Formula & Space group & Case & Method & Remark & Result \\
\hline
amorphous SiO2 with 4.1 OH per nm² & - & reaction [C2H3O2]* + Ru(C6H6)(chd) → [C2H3O2]Ru(C6H6)* + chd (Ru(C6H6)(chd) = (benzene)(1,3-cyclohexadiene)ruthenium) at a full inhibitor layer of acetic acid (bound by AcOH + OH* → C2H3O2* + H2O; 3.4 per nm²), less one molecule per cell,, 1.45 nm² cell, gas at 10 Pa & transition-state theory on HSE06-D3(BJ)//r2SCAN+rVV10 & not checked against measurements; from a constrained structure, not a true saddle; one patch of a glass that a learned potential made; the constraint may raise the top; the slab has a lower form; the true top may be higher; with estimated vibrations & log10 of the rate constant of the reaction from the adsorbed state in s⁻¹ (250 °C) -19.2 \\
Ni-terminated δ-Ni2Si(100) with Sb substituted for one Ni atom 3.8 Å below the surface & - & lattice constants ordered b < a < c & BEEF-vdW on rescaled rev-vdW-DF2 geometries & the same calculation in rev-vdW-DF2 missed its lab check on pure metals; the clean slab may be magnetic; a host atom moved far off its site; metastable, as a structure with a displaced host atom lies lower & substitution energy (Sb taken from gaseous SbH3 minus 3/2 H2, Ni returned to ferromagnetic solid Ni) 1.79 eV \\
NiAl & Pm-3m, no. 221 & vacancy-mediated migration of rhodium, substitutional on the Al site, paired with V_Al & r2SCAN & - & Bader charge of Rh (at the transition state) -0.85 e; magnetic moment of Rh (at the transition state) 0.0 μB; relaxation volume (at the transition state) 0.7 Å³; shortest Rh-Ni distance (at the transition state) 2.53 Å; shortest Rh-Al distance (at the transition state) 2.64 Å \\
clean Pt(111) surface & - & surface Pt atom (bonded to 9 Pt, and to O of the adsorbate; 0.1 Å above the adsorbate-free surface's top heavy atom) beside the adsorbed product of the step MoO2Cl2 → MoO2Cl* + Cl*, surface concentration Γ = 0.94 nm⁻² & PBEsol ΔSCF on r2SCAN+rVV10 geometries & its lab check passed, but had no case like this; the program warned about the relaxation's electronic state; the product may have lower forms & core-level Pt 4f7/2 binding energy (from the Fermi level, calibrated to one measured line) 71.24 eV; core-level Pt 4f7/2 binding-energy shift (relative to the substrate's own line) 0.18 eV \\